| crystal | system | method | remark | slab energy in excess of the bulk crystal and free H2O at 0 K, divided by the total area of both surfaces [J m⁻²] | E_rel w.r.t. monoclinic P21/c bulk and H2O(g) at 0 K [meV per cation] |
|---|---|---|---|---|---|
| Pca2_1 HfO2 (001) slab in vacuum (6 cation layers) | polar axis: c, cell area: 26 Å², H2O uptake: 3 per face per cell, face labels: as-cut polarization | r2SCAN+rVV10 | not checked against measurements; the film left that phase as it relaxed, and what it became depends on the search | -0.405 | -65.5 |